Formula & Symmetry & Case & Method & Remark & Result \\
\hline
ytterbium dodecaboride & Fm$\bar{3}$m & - & r²SCAN & - & net magnetic moment 0.0 μB/atom \\
TiRh$_2$ & Cmmm & spin-orbit: if heavy & r²SCAN & - & phonon-limited resistivity at 300 K along the best direction 15.25 μΩ cm; ratio of the highest to the lowest resistivity by direction 2.17; phonon-limited resistivity at 77 K by Ziman's formula in r2SCAN, with any correction for spin-orbit coupling 2.93 μΩ cm; rise of the phonon-limited resistivity with temperature at 300 K in r2SCAN, with any correction for spin-orbit coupling 0.365 % per K; Drude lifetime of the electrons at 300 K in r2SCAN, with any correction for spin-orbit coupling 10.3 fs; plasma energy in r2SCAN, with any correction for spin-orbit coupling 4.88 eV \\
CsSmMnSe$_3$ & Cmcm & - & HSE & 4f levels left out & calculated band gap 2.9 eV \\
ordered ZrIn$_{0.8}$Al$_{0.2}$ (105) surface & P4/mmm & - & r²SCAN & - & work function 4.1 eV \\
Cu$_3$TaTe$_2$Se$_2$ & Cmm2 & - & AMSET without the carriers' screening of phonons (r2SCAN's bands fitted to HSE06's, with spin-orbit coupling) & - & share of polar phonons in the pure crystal's scattering of holes at 600 K 92 %; ratio of the best axis's peak power factor with holes at 600 K by AMSET to the worst axis's at that doping 1.5; peak power factor with holes at 600 K by AMSET along the best axis 26.6 μW/(cm K²); conductivity with 10¹⁹ holes per cm³ at 600 K by AMSET 189 S/cm; mobility with 10¹⁹ holes per cm³ at 600 K by AMSET 118 cm²/(V s) \\
Fe7Ge & I4/mmm & (001) surface & r²SCAN & - & surface energy 1.9 J/m2 \\
Y$_3$ZrPd$_{12}$ & P4/mmm & - & phonons alone in r2SCAN, at 300 K & - & mean free path of electrons at 300 K in r2SCAN, with any correction for spin-orbit coupling 27.3 nm; phonon-limited resistivity at 300 K in r2SCAN, with any correction for spin-orbit coupling 8.52 μΩ cm \\
BaYCuS3 & Cmcm & - & r²SCAN & - & electronic permittivity by r2SCAN 6.09 \\